According to HSE06, the tin–vacancy complex (Sn_{Ge}–V_{Si}) in zinc-blende SiGe in F-43m, no. 216 (an ordered alloy, charge +1, spin 1/2, about Cs symmetry, nucleus: Si with 4 Ge at 2.39 to 2.40 Å, 2.4 Å from the atom with the most spin, mean of 2 alike) (remark: sensitive to the k-mesh; the isotropic part lacks core polarization) has a ²⁹Si HFC A_xx (principal value of smallest magnitude) of -0.31 MHz, a ²⁹Si A-tensor principal component of second-largest magnitude of -1.83 MHz and a ²⁹Si A-tensor eigenvalue of greatest magnitude of -13.9 MHz.